Crystal  Case  Method  Remark  Result
reaction Ir(C2H4)2(Cp)* → Ir(C2H4)(Cp)* + C2H4* on Ir(211) precovered with 4.4 CO per nm²  in-plane cell area 1.82 nm²  harmonic transition-state theory on RPBE//rev-vdW-DF2  an adsorbate's ring lies on the surface, and has nearly left its metal; the barrier may be far too high, as the path may not begin at the reactant's lowest pose  log10 of the forward rate constant in s⁻¹ at 200 °C -1.4; log10 of the forward rate constant in s⁻¹ at 300 °C 0.9; log10 of the forward rate constant in s⁻¹ at 400 °C 2.5; 300 °C reverse rate constant per site at unit coverages, log10(k/s⁻¹) -9.0
the reaction Ru(CO)4* → Ru(CO)3* + CO* on Ru(0001) precovered with 5.9 O per nm²  1.02 nm² cell  harmonic transition-state theory on RPBE//rev-vdW-DF2  the layer rearranges into a higher form than its reference, and a lower one may exist; may be too fast, as any rise to the separated fragments isn't counted  log10 of the forward rate constant in s⁻¹ at 200 °C 10.9; log10 of the forward rate constant in s⁻¹ at 300 °C 11.2; log10 of the forward rate constant in s⁻¹ at 400 °C 11.4; log10 of the reactive uptake coefficient at 300 °C, excluding site blocking by the layer 0.0
the reaction Rh(C2H4)(Cp)* → Rh(C2H4)* + (Cp)* on Rh(211)  -  harmonic transition-state theory on RPBE//rev-vdW-DF2  an adsorbate's ring lies on the surface, and has nearly left its metal; no saddle, as the path falls straight to the products  log10 of the forward rate constant in s⁻¹ at 200 °C 12.1; log10 of the forward rate constant in s⁻¹ at 300 °C 12.3; log10 of the forward rate constant in s⁻¹ at 400 °C 12.3
reaction Cu(hfac)(vtms)* → Cu(CF3C(O)CC(CF3)O)(vtms)* + H* on Cu(111)  hfac: hexafluoroacetylacetonate, vtms: vinyltrimethylsilane, SiC5H12  harmonic transition-state theory on RPBE//rev-vdW-DF2  the reactant is unbound in this method, so this means little  log10 of the forward rate constant in s⁻¹ at 200 °C -15.5; log10 of the forward rate constant in s⁻¹ at 300 °C -10.6; log10 of the forward rate constant in s⁻¹ at 400 °C -7.2
reaction Ru(dmbd)(CO)3* → Ru(dmbd)(CO)2* + CO* on Al-terminated RuAl(100) precovered with 14.9 Al per nm²  1.61 nm² cell, dmbd: 2,3-dimethylbutadiene  harmonic transition-state theory on optB88-vdW//rev-vdW-DF2  the same calculation in rev-vdW-DF2 missed its lab check on clean surfaces' barriers; the surface itself rearranges; an adsorbed state may be short-lived; the saddle has no imaginary mode on a rigid slab; the layer is metastable; the saddle is mainly another motion than the bond's breaking; may be too fast, as any rise to the separated fragments isn't counted  log10 of the forward rate constant in s⁻¹ at 200 °C 3.9; log10 of the forward rate constant in s⁻¹ at 300 °C 5.4; log10 of the forward rate constant in s⁻¹ at 400 °C 6.5
reaction Ni(CH2CHCH2)2* → Ni(CH2CHCH2)* + CH2CHCH2* on Ni-terminated δ-Ni2Si(100) (axes b < a < c) precovered with 6.7 CH3 per nm²  in-plane cell area 1.05 nm²  harmonic transition-state theory on optB88-vdW//rev-vdW-DF2  the same calculation in rev-vdW-DF2 missed its lab check on clean surfaces' barriers; the layer rearranges into a higher form than its reference, and a lower one may exist; DFT didn't follow the whole path; may be too fast, as any rise to the separated fragments isn't counted  log10 of the forward rate constant in s⁻¹ at 200 °C -6.1; log10 of the forward rate constant in s⁻¹ at 300 °C -3.1; log10 of the forward rate constant in s⁻¹ at 400 °C -1.0; log10 of the reactive uptake coefficient at 300 °C, excluding site blocking by the layer -14.2
fragmentation of surface-bound Si3H8 into SiH3SiH2 and SiH3 adsorbates on Si-terminated Mo3Si(110) after preadsorption of 5.9 × 10¹⁴ I atoms/cm²  in-plane cell area 1.35 nm²  harmonic transition-state theory on r2SCAN+rVV10//rev-vdW-DF2  the same calculation in rev-vdW-DF2 missed its lab check on clean surfaces' barriers; it may split as it lands; the layer rearranges into a higher form than its reference, and a lower one may exist; no saddle, and the path may rise further  log10 of the forward rate constant in s⁻¹ at 200 °C -8.1; log10 of the forward rate constant in s⁻¹ at 300 °C -5.1; log10 of the forward rate constant in s⁻¹ at 400 °C -2.9
reaction MoCp(CO)2(NO)* → Mo(CO)2(NO)* + (Cp)* on Mo(321) precovered with 6.6 CO per nm²  in-plane cell area 1.67 nm²  harmonic transition-state theory on r2SCAN+rVV10//rev-vdW-DF2  the same calculation in rev-vdW-DF2 missed its lab check on clean surfaces' barriers; the layer rearranges into a higher form than its reference, and a lower one may exist; only an estimate, as no saddle converged; may be too fast, as any rise to the separated fragments isn't counted  log10 of the forward rate constant in s⁻¹ at 200 °C -26.4; log10 of the forward rate constant in s⁻¹ at 300 °C -19.4; log10 of the forward rate constant in s⁻¹ at 400 °C -14.5; log10 of the reactive uptake coefficient at 300 °C, excluding site blocking by the layer 0.0
CCHCHCHO* → CCHCHCO* + H* on Pt(111)  -  harmonic transition-state theory on optB88-vdW//rev-vdW-DF2  the same calculation in rev-vdW-DF2 missed its lab check on barriers  log10 of the forward rate constant in s⁻¹ at 200 °C 9.0; log10 of the forward rate constant in s⁻¹ at 300 °C 9.8; log10 of the forward rate constant in s⁻¹ at 400 °C 10.3; 300 °C reverse rate constant per site at unit coverages, log10(k/s⁻¹) 3.5
Ta(CH3)(NH)Cl2* → Ta(CH3)Cl2* + NH* on the N-terminated ε-TaN(10-11) surface  -  harmonic transition-state theory on rev-vdW-DF2  this method missed its lab check on barriers; the saddle has no imaginary mode on a rigid slab; the barrier may be far too high, as the path may not begin at the reactant's lowest pose  log10 of the forward rate constant in s⁻¹ at 200 °C 4.7; log10 of the forward rate constant in s⁻¹ at 300 °C 6.0; log10 of the forward rate constant in s⁻¹ at 400 °C 6.9; 300 °C reverse rate constant per site at unit coverages, log10(k/s⁻¹) 5.6
reaction Sc(Me-amd)Cp2* → Sc(cyclo[CCHCHCHCH])(Me-amd)(Cp)* + H* on Al/Sc-terminated Al3Sc(111) precovered with 2.5 CH3CH(CH2)CH3 per nm²  2.03 nm² cell, Me-amd: N,N'-dimethylacetamidinate  harmonic transition-state theory on rev-vdW-DF2  this method missed its lab check on clean surfaces' barriers; may be too fast, as any rise to the separated fragments isn't counted  log10 of the forward rate constant in s⁻¹ at 200 °C 0.5; log10 of the forward rate constant in s⁻¹ at 300 °C 2.8; log10 of the forward rate constant in s⁻¹ at 400 °C 4.3
the reaction AlH3* + NiCl2* → AlH3Cl* + NiCl* on Al-terminated NiAl(100)  -  harmonic transition-state theory on optB88-vdW//rev-vdW-DF2  the same calculation in rev-vdW-DF2 missed its lab check on barriers  log10(kf/s⁻¹) at 200 °C, per site at unit coverages 8.2; log10(kf/s⁻¹) at 300 °C, per site at unit coverages 9.1; log10(kf/s⁻¹) at 400 °C, per site at unit coverages 9.8; 300 °C reverse rate constant per site at unit coverages, log10(k/s⁻¹) 8.5